1. Sc-Zr-Ir-Ag compound ScZrIrAg in #216, (110) face, 9.3-Å-thick slab: HSE (remark: doubtful: it includes the strain energy of another functional's geometry) γ_surf 1.37 J m-2
2. WAs (tungsten arsenide) in #63: rVV10 theoretical band gap 0.00 eV
3. SnGeTe₃ in #46, Bi_Sn, substituted fraction x = 1/6: GGA-PBEsol N(E) within ~0.4 eV of E_F 0.384 states/eV per atom
4. Ca-Zn-In compound CaZnIn₄ in #63, (110) face, 13.0-Å-thick slab: HISS theoretical band gap 0.00 eV